Calculated properties

| formula | system | theory | remark | length of the breaking C-H bond in the transition state [angstrom] | absolute value of the transition-state imaginary frequency, frozen slab [cm⁻¹] | net charge on the adsorbate at the saddle point (Bader partitioning) [e] | change in forward activation energy on including zero-point energy [eV] |
|---|---|---|---|---|---|---|---|
| CHCCHCHCC(ads) → CCCHCHCC(ads) + H(ads) on the Rh(100) surface | - | rev-vdW-DF2 | - | 1.56 | 811 | -0.93 | -0.14 |
| elementary step Co(CH2CHCH2)(CO)3* → Co(CH2CHCH)(CO)3* + H* on the Si termination of CoSi2(111) at 8.1 nm⁻² Cl precoverage | cell cross-section 1.49 nm^2 | rev-vdW-DF2 | the barrier may be too high, as the path starts above the reactants' lowest state; the layer rearranges into a higher form than its reference, and a lower one may exist | 1.50 | 601 | -0.52 | -0.18 |
| CH3CH2CHC(ads) → CH3CHCHC(ads) + H(ads) on the Pt(111) surface | - | rev-vdW-DF2 | - | 1.67 | 591 | 0.03 | -0.18 |
| the reaction Ti(CH3CH(CH3)O)4* → Ti(CH3CH(CH3)O)3(CH3C(CH3)O)* + H* on Si-terminated C54-TiSi2(111) precovered with 2.8 CH3CH(CH3)O per nm² | 1.82 nm² cell | rev-vdW-DF2 | the surface itself rearranges; the search may have missed a lower arrangement of the layer | 2.12 | 135 | -0.35 | -0.20 |
| elementary step Nb(CH3)3Cl2* → Nb(CH2)(CH3)2Cl2* + H* on the Si termination of NbSi2(10-12) at 5.2 nm⁻² I precoverage | cell cross-section 1.53 nm^2 | rev-vdW-DF2 | - | 1.35 | 987 | -0.55 | -0.16 |
| decomposition of surface-bound HCHO to surface-bound HCO and H on Ru(0001) with 11.8 coadsorbed O atoms per nm² | cell cross-section 1.02 nm^2 | rev-vdW-DF2 | the barrier may be too high, as the path starts above the reactants' lowest state | 1.68 | 468 | -0.39 | -0.16 |
| dissociation of adsorbed Me-amd into CH3NC(CH3)NCH2* and H* on Co(0001) | Me-amd: N,N'-dimethylacetamidinate | rev-vdW-DF2 | - | 1.53 | 974 | -0.63 | -0.17 |
| the reaction CH3CH2CH2CH* → CH3CH2CH2C* + H* on Ir(100) | - | rev-vdW-DF2 | - | 1.35 | 80 | -0.21 | -0.14 |